Calculated properties

According to PBEsol on HSE06 geometries, the F_i–H_i pair in m-hafnium oxide (charge -1, spin 1/2, about C1 symmetry, nucleus: Hf with 7 O at 2.08 to 2.27 Å and 1 H at 2.42 Å, with the most spin) (remark: hardly checked against measurements for such a metal; this charge is never the stable one; the orbital term is left out, and may be large; the isotropic part lacks core polarization) has a Hf-177 isotropic HFCC of 2.57 MHz and a ¹⁷⁷Hf anisotropic hyperfine parameter b (A∥ = a + 2b) of 5.75 MHz.